Calculated properties

## AuCoO2 (P63/mmc), -0.75% uniaxial strain along [0001]
HISS+SOC results
theoretical minimum direct energy gap: 2.532 eV

## monoclinic Au2Li2SSe (No. 12), +0.5% biaxial strain in the (010) plane
HSE06 results
theoretical minimum direct energy gap: 2.478 eV
strain-induced change in total energy: 0.259 meV atom⁻¹
mean in-plane stress σ_∥ (positive = tensile): 0.222 GPa

## tetragonal Ba3OP2Zn (No. 123), at 4.5 GPa
HSE06 results
theoretical minimum direct energy gap: 1.023 eV
direction-averaged hole mass m_h (harmonic mean): 0.328 mₑ

## tetragonal Hf3O10Sr4 (No. 139)
B3LYP results
theoretical minimum direct energy gap: 5.878 eV

## BaCa5ZrO8 (Immm)
r2SCAN0 results
theoretical minimum direct energy gap: 6.118 eV

## InGa3Al4N8 (P3m1), +1.5% uniaxial strain along [0001]
GLLB-SC results
theoretical minimum direct energy gap: 2.428 eV

## PbAt2 (R-3m)
HSE06 results
theoretical minimum direct energy gap: 2.068 eV

## GaBr2 (C2/m), at 1.5 GPa
evGW0@PBEsol results
theoretical minimum direct energy gap: 4.305 eV
median energy of optical transitions: 8.780 eV

## Ca2PH (P4/nmm)
PBEsol+SOC results
theoretical minimum direct energy gap: 1.434 eV

## monoclinic HInS (No. 6), +2% uniaxial strain along [001]
HSE06+D3 results
theoretical minimum direct energy gap: 2.487 eV
direction-averaged hole mass m_h (harmonic mean): 2.664 mₑ
strain-induced change in total energy: 1.477 meV atom⁻¹
σ (uniaxial, tension positive): 1.085 GPa

## triclinic C2H7N3O2 (No. 2), +2.4% biaxial strain in the (010) plane, other dimensions held
optB88-vdW results
theoretical minimum direct energy gap: 3.912 eV

## triclinic C6H6In2F2O4 (No. 2)
rVV10 results
theoretical minimum direct energy gap: 3.226 eV